Simulation summary

GeSe$_{2}$ (Pa$\bar{3}$, cubic); LDA (remark: doubtful: it includes the strain energy of another functional's geometry); relative energy vs. the Fdd2 polymorph 116.2 meV/atom